Simulation summary

DFT (PBEsol) gives MgAg2SiTe3S (Cm) an electron effective mass of 0.12 m_e.
DFT-LDA predicts that silver tetrabromomercurate (I-42m) has an electron effective mass of 0.23 m_e.
HSE12s+SOC predicts that a sheet of In7GaSe8 (Cm) (2 layers) has an electron effective mass of 0.17 m_e.
mBEEF gives Cu4HfZrSe6 (Pm) an electron effective mass of 0.60 m_e.
LAK predicts that a sheet of CrS2 (R3m) (1 layer) has an electron effective mass of 0.86 m_e.
EV93 predicts that Mg4SeTe3 (Amm2) has an electron effective mass of 0.25 m_e.
HSE06+D3(BJ) predicts that AlGa5Te6 (aluminum gallium telluride) (Cm) (remark: doubtful) has an electron effective mass of 0.23 m_e.
HISS predicts that KTcO3 (P21/m) has an electron effective mass of 1.88 m_e.
rev-vdW-DF2 gives digallium pentatelluride (Cmc2_1) (remark: doubtful) an electron effective mass of 0.21 m_e.
DFT (PBEsol) gives Rb2LiCrBr6 (rubidium lithium chromium bromide) (P-3m1) (remark: doubtful) an electron effective mass of 1.32 m_e.
DFT-LDA gives Pb2HgS3 (lead mercury sulfide) (C2/m) an electron effective mass of 0.20 m_e.
DFT (PBEsol) predicts that KLi2Sb (potassium lithium antimonide) (Pmmn) has an electron effective mass of 0.25 m_e.